First-principles data

Q: What does r²SCAN give for Pb3As2Te2S4 [R-3m]?
A: The r2SCAN band gap without spin-orbit coupling is 0.45 eV.

Task: estimate the r²SCAN result for CaPb2Br6 [R-3m].
Answer: r2SCAN band gap without spin-orbit coupling 3.08 eV

Task: estimate the r²SCAN result for LaRhSe3 [Pnma].
Answer: r2SCAN band gap without spin-orbit coupling 0.40 eV

Q: What does r²SCAN give for Na2Hf(PO4)2 [P-3]?
A: The r2SCAN band gap without spin-orbit coupling is 5.83 eV.

Task: estimate the r²SCAN result for NbNiGa [F-43m].
Answer: r2SCAN band gap without spin-orbit coupling 0.33 eV

Task: estimate the r²SCAN result for BaSrBr2F2 [P4mm].
Answer: r2SCAN band gap without spin-orbit coupling 5.42 eV

Task: estimate the r²SCAN result for LiLa4CuO8 [Cmmm].
Answer: r2SCAN band gap without spin-orbit coupling 1.14 eV

Q: What does r²SCAN give for Sr3Al2HfO8 [P-3m1]?
A: The r2SCAN band gap without spin-orbit coupling is 4.35 eV.

Measurements on SrCu2GeS4 (trigonal) find a band gap of 2.8 eV.
Task: estimate the r²SCAN result for SrCu2GeS4 [Pmn21].
Answer: r2SCAN band gap without spin-orbit coupling 1.50 eV

Task: estimate the r²SCAN result for Sr2Zn2O2SeS [P3m1].
Answer: r2SCAN band gap without spin-orbit coupling 2.54 eV

Q: What does r²SCAN give for C3H9Br3P2 [P21/c]?
A: The r2SCAN band gap without spin-orbit coupling is 2.82 eV.

Task: estimate the r²SCAN result for K2N2SO5 [Pnma].
Answer: r2SCAN band gap without spin-orbit coupling 3.53 eV